Fe at the Pd position (site 2 of 2) in orthorhombic Na2Pd3O4 (space group Immm) (1 of 12 replaced) was studied in HSE12, where its theoretical widest gap near the Fermi level equals 2.469 eV, its theoretical gap between filled and empty levels equals 2.469 eV, its net spin moment of the cell equals 4 μB and its largest spin moment on one atom equals 3.578 μB.
A neutral Zn vacancy defect in rhombohedral Zn3Al2Te6 (space group R3) (supercell size: 33 atoms, reference: pure elements) was studied in MACE-MPA-0 (machine-learned potential), where its defect formation energy equals 1.55 eV.
Within r2SCAN meta-GGA, a neutral Te-on-Bi antisite in Pt2BiTe3 (space group P-3m1) (36-atom cell, from the pure elements) is found to have a defect formation energy of -0.35 eV.
orthorhombic VIr2Al8 (space group Immm) was studied in DFT (PBEsol), where its bulk modulus equals 148 GPa.
A neutral vanadium vacancy defect (site 1 of 4) in trigonal HfV8Mo3 (space group P3m1) (36-atom supercell) was studied in DFT (PBEsol), where its density of states within about 0.4 eV of the Fermi level equals 0.957 states/eV per atom.
monoclinic Cu2HfS2Se(100) surface (space group C2/m) (film thickness 9.2 Å) was studied in r²SCAN+SOC, where its ionization potential equals 4.91 eV.
Within vdW-DF3-opt1, a neutral N vacancy defect (site 1 of 3) in trigonal Al5BN3As3 (space group P3m1) (supercell size: 48 atoms, reference: pure elements) (remark: doubtful: it includes the strain energy of another functional's geometry) is found to have a defect formation energy of 3.34 eV.
Neutral H in an interstitial position in cubic Ba4SrSn3O12 (space group Im-3m) (40-atom supercell) was studied in MS1, where its density of states within about 0.4 eV of the Fermi level equals 0.730 states/eV per atom.